At the r2SCAN meta-GGA level, an O atom (neighbours In at 2.11 Å (which has 5 O), In at 2.23 Å (5 O), In at 2.25 Å (6 O), In at 2.30 Å (6 O); 3.38 Å from the defect) at an O vacancy holding one H (charge +1; as H on metal; the missing O was bonded to 4 In; nearest metals In at 2.2 Å, In at 2.3 Å, In at 2.3 Å, In at 2.4 Å and In at 3.6 Å) in amorphous In-Ga oxide (In:Ga = 3:1) (remark: not checked against measurements; a learned potential made the glass; without the cell's charged background, about 0.2 eV higher per unit of positive charge; with the core hole its sign may differ) shows an O 1s binding energy shift without final-state effects, relative to the O average in the defect-free film of 0.46 eV and an initial-state ΔBE(O 1s) vs. the same atom without the defect of 0.55 eV. According to r2SCAN meta-GGA, an O atom (bonded to 4 Ga; to 3 Ga without the defect; 2.36 Å from the defect) at interstitial H (charge -1; as H on metal; nearest metals Ga at 1.7 Å, Ga at 1.8 Å, Ga at 2.6 Å, Ga at 2.9 Å and Ga at 3.2 Å) in a-Ga2O3 (remark: not checked against measurements; a learned potential made the glass; usually not the lowest form at this charge; without the cell's charged background, about 0.2 eV higher per unit of positive charge; with the core hole its sign may differ) has an O 1s binding energy shift without final-state effects, relative to the O average in the defect-free film of -0.79 eV and an initial-state ΔBE(O 1s) vs. the same atom without the defect of -0.66 eV. According to r2SCAN meta-GGA, an O atom (bonded to 1 In, 1 Ga and 2 Zn; 2.89 Å from the defect) at an O vacancy with one H 3.2 Å away (charge -1; as H on metal; the missing O was bonded to 2 In, 1 Ga and 1 Zn; the metals nearest to the vacant site are Ga at 1.5 Å, In at 1.9 Å, In at 2.1 Å, Ga at 3.7 Å and In at 3.8 Å) in amorphous mixed oxide of indium, gallium and zinc in the atomic proportions 4:1:1 (remark: not checked against measurements; a learned potential made the glass; it may ionize in a larger cell; metals trap two of the electrons, and in HSE06 such forms are almost never as stable as charge +1; includes a lasting rearrangement of the glass; without the cell's charged background, about 0.2 eV higher per unit of positive charge; with the core hole its sign may differ) has an O 1s binding energy shift without final-state effects, relative to the O average in the defect-free film of 0.07 eV and an initial-state ΔBE(O 1s) vs. the same atom without the defect of -0.20 eV. According to r2SCAN meta-GGA, an O atom (bonded to 1 In and 2 Ga; 2.41 Å from the defect) at an O vacancy holding one H (charge -1; as H on metal; the missing O was bonded to 2 Ga and 1 Zn; nearest metals Ga at 1.5 Å, Ga at 1.5 Å, Zn at 2.0 Å, Zn at 3.8 Å and In at 3.8 Å) in a-InGaZnO4 (remark: not checked against measurements; a learned potential made the glass; metals trap two of the electrons, and in HSE06 such forms are almost never as stable as charge +1; without the cell's charged background, about 0.2 eV higher per unit of positive charge; with the core hole its sign may differ) has an O 1s binding energy shift without final-state effects, relative to the O average in the defect-free film of 0.04 eV and an initial-state ΔBE(O 1s) vs. the same atom without the defect of -0.26 eV. According to r2SCAN meta-GGA, an O atom (bonded to 3 Ga; 2.63 Å from the defect) at an O vacancy holding one H (charge -1; as H on metal; the missing O was bonded to 2 In and 2 Ga; nearest metals In at 1.8 Å, Ga at 2.0 Å, In at 2.1 Å, Ga at 2.5 Å and Ga at 3.7 Å) in amorphous In-Ga oxide (In:Ga = 1:2) (remark: not checked against measurements; a learned potential made the glass; metals trap two of the electrons, and in HSE06 such forms are almost never as stable as charge +1; without the cell's charged background, about 0.2 eV higher per unit of positive charge; with the core hole its sign may differ) has an O 1s binding energy shift without final-state effects, relative to the O average in the defect-free film of -0.12 eV and an initial-state ΔBE(O 1s) vs. the same atom without the defect of -0.13 eV. At the r2SCAN meta-GGA level, an O atom (bonded to 4 In; 3.77 Å from the defect) (the higher in shift of 2 such) at an O vacancy with one H 4.3 Å away (charge -1; as H on metal; the missing O was bonded to 2 In and 1 Ga; the metals nearest to the vacant site are In at 1.8 Å, In at 2.0 Å, In at 2.2 Å, In at 2.3 Å and In at 3.8 Å) in amorphous In-Ga oxide (In:Ga = 2:1) (remark: not checked against measurements; a learned potential made the glass; it may ionize in a larger cell; metals trap two of the electrons, and in HSE06 such forms are almost never as stable as charge +1; without the cell's charged background, about 0.2 eV higher per unit of positive charge; with the core hole its sign may differ) shows an O 1s binding energy shift without final-state effects, relative to the O average in the defect-free film of 0.07 eV and an initial-state ΔBE(O 1s) vs. the same atom without the defect of -0.09 eV. At the r2SCAN meta-GGA level, an O atom (bonded to 1 In and 2 Ga; 3.87 Å from the defect) at interstitial H (charge -1; as H on metal; nearest metals Ga at 1.5 Å, Ga at 2.7 Å, Ga at 2.9 Å, In at 3.2 Å and Ga at 3.3 Å) in amorphous In-Ga oxide (In:Ga = 1:5) (remark: not checked against measurements; a learned potential made the glass; usually not the lowest form at this charge; includes a lasting rearrangement of the glass; without the cell's charged background, about 0.2 eV higher per unit of positive charge; with the core hole its sign may differ) shows an O 1s binding energy shift without final-state effects, relative to the O average in the defect-free film of 0.10 eV and an initial-state ΔBE(O 1s) vs. the same atom without the defect of 0.09 eV. According to r2SCAN meta-GGA, an O atom (bonded to 1 Ga and 2 Zn; to 2 Ga and 2 Zn without the defect; 2.45 Å from the defect) at an O vacancy (charge 0; the missing O was bonded to 2 Ga and 2 Zn; nearest metals Zn at 1.6 Å, Zn at 1.6 Å, Ga at 1.9 Å, Ga at 2.5 Å and Ga at 3.5 Å) in amorphous Ga-Zn-O with Ga:Zn = 2:1 (remark: not checked against measurements; a learned potential made the glass; with the core hole its sign may differ) has an O 1s binding energy shift without final-state effects, relative to the O average in the defect-free film of 0.07 eV and an initial-state ΔBE(O 1s) vs. the same atom without the defect of 0.01 eV.